[r2SCAN+rVV10] bare molybdenum(110), reaction Mo(PhEt)2 → C16H19Mo* + H* (by C-H scission; Mo(PhEt)2 = bis(ethylbenzene)molybdenum) at a full inhibitor layer of pyridine (bound by pyridine → C5H4N* + ½ H2; 4.6 per nm²), less one molecule per cell,, 1.54 nm² supercell (remark: a spectator ligand has slipped on or left its metal): Bader charge of the reacting Mo atom at the transition state = 0.49 e, Bader charge of the reacting C atom at the transition state = -0.29 e, Bader charge of the reacting H atom at the transition state = -0.14 e